Simulation summary

HSE06 on r2SCAN geometries gives a Ga atom (bonded to 6 O; 3.99 Å from the defect) at an O vacancy with one H 2.3 Å away (charge -1; as H on metal; the missing O was bonded to 1 In, 2 Ga and 1 Zn; the metals nearest to the vacant site are Ga at 1.6 Å, In at 1.7 Å, Ga at 2.5 Å, Zn at 2.6 Å and In at 3.7 Å) in amorphous indium gallium zinc oxide with an atomic ratio of In:Ga:Zn = 1:2:1 (remark: such values missed their lab check; a learned potential made the glass; metals trap two of the electrons, and in HSE06 such forms are almost never as stable as charge +1) a quadrupole coupling C_Q of ⁷¹Ga of 20.6 MHz.
RPBE ΔSCF on r2SCAN+rVV10 geometries gives a surface W atom (bonded to H, O and 10 W; 1.1 Å below the adsorbate-free surface's top heavy atom) beside the adsorbed product of the step NH3 → NH2* + H* (NH3 dissociates at a bond to H) on W(110), with half a layer of O in threefold hollows (2×1) (coverage 0.88 per nm²) (remark: its lab check passed, but had no case like this; the product may have lower forms) a core-level W 4f7/2 binding energy (from the Fermi level, calibrated to one measured line) of 31.56 eV and a core-level W 4f7/2 binding-energy shift (relative to the substrate's own line) of 0.17 eV.
HSE06 on r2SCAN geometries predicts that a Ga atom (bonded to 4 O; 4.00 Å from the defect) at interstitial H (charge +1; as a hydroxyl; nearest metals Ga at 2.5 Å, Zn at 2.6 Å, Ga at 3.2 Å, Zn at 3.3 Å and Ga at 3.3 Å) in amorphous Ga-Zn-O with Ga:Zn = 2:1 (remark: such values missed their lab check; a learned potential made the glass; includes a lasting rearrangement of the glass; the sign means little, as η is near 1) has a quadrupole coupling C_Q of ⁷¹Ga of -6.3 MHz.
r2SCAN predicts that interstitial vanadium diffusion in α-quartz germanium oxide (space group P3$_{1}$21) (path: the lowest for long-range travel along one line, charge +2) (remark: a rival form or path lies close; the supercell may bias an open shell's anisotropy; not checked against measurements) has a lowest principal value of the saddle's elastic dipole less the ground state's orientation average (positive if it expands the crystal) of -4.1 eV, a middle principal value of the saddle's elastic dipole less the ground state's orientation average (positive if it expands the crystal) of -0.4 eV and a highest principal value of the saddle's elastic dipole less the ground state's orientation average (positive if it expands the crystal) of 2.6 eV.
HSE06 gives a N–Zr defect pair (N$_{\mathrm{i}}$–Zr$_{\mathrm{Hf}}$) in m-hafnium dioxide (charge 0, spin 1/2, about C1 symmetry, nucleus: Hf with 7 O at 2.07 to 2.29 Å and 1 N at 2.21 Å, 2.21 Å from the atom with the most spin) (remark: this charge is never the stable one; the isotropic part lacks core polarization) a principal ¹⁷⁷Hf hyperfine value (smallest in size) of -11.5 MHz, a principal ¹⁷⁷Hf hyperfine value (middle in size) of -11.9 MHz and a principal ¹⁷⁷Hf hyperfine value (largest in size) of -12.3 MHz.
binary-encounter-Bethe (BEB) theory on G0W0 levels//ωB97X-D3(BJ) gives gaseous CoCp(SMe2) (name: (cyclopentadienyl)(dimethyl sulfide)cobalt) (remark: not checked against measurements) a total electron-impact ionization cross section at 50 eV of 26.3 Å², a total electron-impact ionization cross section at 70 eV of 27.8 Å², a total electron-impact ionization cross section at 100 eV of 27.3 Å², a total electron-impact ionization cross section at 200 eV of 22.3 Å², a total electron-impact ionization cross section at 500 eV of 13.6 Å² and a total electron-impact ionization cross section at 1000 eV of 8.37 Å².
HSE06 ΔSCF on r2SCAN geometries gives a Ga atom (with a share of the trapped electrons; neighbours O at 1.88, 1.95, 2.03 and 2.09 Å; nearest metal Ga at 2.41 Å; 2.56 Å from the defect) at interstitial H (charge -1; as a hydroxyl; nearest metals Ga at 2.4 Å, Ga at 2.6 Å, Ga at 2.7 Å, Zn at 3.0 Å and Ga at 3.2 Å) in amorphous Ga-Zn-O with Ga:Zn = 5:1 (remark: not checked against measurements; a learned potential made the glass; metals trap two of the electrons; without the cell's charged background, about 0.2 eV higher per unit of positive charge) a core-level Ga 2p binding-energy shift (relative to its element's mean in the defect-free film) of -0.63 eV.
r2SCAN gives disilicon dinitride oxide (space group Cmc2$_{1}$) (sinoite-type, axes ordered c < b < a, [100] uniaxial tension, transverse and shear stresses relaxed) (remark: on a k-mesh that may miss the band edges; past the first instability in r2SCAN) a calculated band gap (at 30% tensile strain) of 1.13 eV, a calculated band gap (at 31.7% tensile strain) of 0.97 eV, a calculated band gap (at 32.5% tensile strain) of 0.92 eV and a calculated band gap (at 33.1% tensile strain) of 0.94 eV.
r2SCAN ΔSCF on HSE06 geometries gives an O atom (bonded to 1 Al at 1.74 Å and 2 In at 2.08 to 2.20 Å; 3.1 Å from the defect's centre; 0.1 Å into the bixbyite In2O3 from the interface) at an O vacancy with added F (charge +1; 1.4 Å into the amorphous Al2O3 from the interface) in a stack of amorphous Al$_{2}$O$_{3}$ on the (001) surface of bixbyite In$_{2}$O$_{3}$ (remark: atoms' shifts narrowly missed their lab check; one small model of the interface) a core-level O 1s binding-energy shift (relative to the mean line inside the bixbyite In2O3 without the defect) of 0.82 eV.
LAK on r2SCAN geometries gives an O atom (of a hydroxyl; neighbours Ga at 1.97 Å (which has 5 O), In at 2.13 Å (4 O), In at 2.60 Å (6 O); H at 0.988 Å; 0.99 Å from the defect) at interstitial H (charge +1; as a hydroxyl; nearest metals Ga at 2.5 Å, In at 2.6 Å, In at 2.9 Å, In at 3.0 Å and In at 3.1 Å) in amorphous In-Ga-O with In:Ga = 3:1 (remark: such values missed their lab check; a learned potential made the glass; the sign means little, as η is near 1) a quadrupole coupling C_Q of ¹⁷O of -5.50 MHz and a field-gradient asymmetry η of 0.80.
HSE06 predicts that a P–Ge defect pair (P$_{\mathrm{Si}}$–Ge$_{\mathrm{Si}}$) in β-trisilicon tetranitride (total magnetic moment 0 μB for q = +1 and 1 μB for q = 0) (remark: one charge is never the lowest (negative U)) has a mass-weighted displacement ΔQ between the charge states (+1/0) of 2.49 amu^½ Å and a largest displacement of an atom between the charge states (+1/0) of 0.22 Å.
r2SCAN+rVV10 predicts that I-for-H exchanged 4H-SiC(000$\bar{1}$) (6.1 per nm²) starting from one H on every top C (periodic surface cell, 0.98 nm² in area) (remark: on the hexagonally stacked one of this polytype's two terraces) has a mean Bader charge before the modification (surface C bonded to 1 I of the added atoms) of -2.19 e, a mean Bader charge after the modification (surface C bonded to 1 I of the added atoms) of -2.24 e, a mean length of the intact back bonds to Si before the modification (surface C bonded to 1 I of the added atoms) of 1.873 Å and a mean length of the intact back bonds to Si after the modification (surface C bonded to 1 I of the added atoms) of 1.883 Å.
r2SCAN+rVV10 gives Ta adatom on freestanding pristine 1H-WSe$_{2}$ monolayer, biaxially stretched by 6% (remark: not checked against measurements; a trap on the path costs more to leave) a barrier to pass through the sheet from where it lands of 0.02 eV.
HSE06 predicts that a Si–Bi defect pair (Si$_{\mathrm{i}}$–Bi$_{\mathrm{Si}}$) in elemental silicon (total magnetic moment 1 μB for q = +2 and 0 μB for q = +1, metastable configuration at q = +1) (remark: one charge is never the lowest (negative U); it has rearranged away from the named sites; the pair isn't bound at some charges) has a transition level above valence band (+2/+1) of 0.45 eV and a transition level below conduction band (+2/+1) of 0.69 eV.
DD-PBE0 on r2SCAN geometries gives an extra Ni atom in densified amorphous SiO2 (charge +3, Fermi level at mid-gap, mean over cells' lowest sites) (remark: not checked against measurements; the glass is a bond-switching model; charge or spin leaves the guest in some cells; an electronic state is unsure; this method may prefer other sites) a solution energy (against a free Ni atom) of 3.19 eV.
r2SCAN predicts that a monolayer of SnS-type PbSnS$_{2}$ whose upper sublayer holds Sn and S and whose lower sublayer holds Pb and S (optimized after seeding polar displacements) (remark: not checked against measurements) has an effective charge of a metal atom over its polar displacement of 4.3 e.